compound  symmetry  case  theory  remark  result
NiFeV4O12  P2/m  -  DFT-r2SCAN  -  area fraction of the dominant facet family in the Wulff shape 24 %; flatness of the crystal's equilibrium form 1.399; elongation of the Wulff shape 1.03
Ag3Ge5P6  I-43m  -  a search for surface states (r2SCAN)  may differ on a face or cut of like energy  calculated surface Eg with a semi-local functional 0.00 eV
Na3MoO4  P2/c  -  r2SCAN+U  -  ρ_calc 4.02 g/cm3; energy relative to the most stable decomposition products 20 meV per atom
CuSnPSe(0001) surface  R3m  -  RPBE  -  γ_surf 0.2 J m⁻²
AlCr4Te8(100) surface  F-43m  -  DFT-r2SCAN  on (100), nearest to Cr and Te  EFS(CH4 dissociation, adjacent fragments, r²SCAN) 1.99 eV
ErTi2Fe9  R-3m  (01-18) surface  DFT-r2SCAN  -  γ_surf 2.3 J m⁻²
Mn2ZnN(001) surface  Cmcm  -  DFT-r2SCAN  on (001), next to Mn and Zn  EFS(H2 dissociation, adjacent fragments, r²SCAN) -0.62 eV
γ-YDS(010) surface  -  -  DFT-r2SCAN  -  valence band maximum below the vacuum level 6.7 eV
CaSbF5  Cc  -  DD-r2SCANH with spin-orbit coupling  -  difference between the lowest direct and fundamental band gaps (E_dir − Eg) in DD-r2SCANH 0.02 eV
ZnIn2GeN4  Pc  -  r2SCAN+rVV10  -  formation enthalpy -0.3 eV atom⁻¹
CaSc5Pd6  Cmmm  -  DFT-r2SCAN  -  calculated VBM–CBM gap 0.0 eV
BaIrIn4  Pmma  -  DFT-r2SCAN  -  calculated VBM–CBM gap 0.0 eV
La4Mg  I4/mmm  -  r2SCAN+rVV10  -  V/N 35 Å³/atom
InZr2S4  P2/m  -  DFT-r2SCAN  -  V/N 26 Å³/atom
In7AlAs8  F-43m  -  HSE06+D3  -  magnetic moment 0.0 Bohr magnetons per atom
B4C  Cm  interstitial Ag  r2SCAN, against HSE06's band edges  -  donor transition level below the conduction band minimum 1.06 eV; acceptor ionization energy ΔEA from the valence band edge 2.74 eV; energy separation between the deepest defect level and the nearest band edge 1.06 eV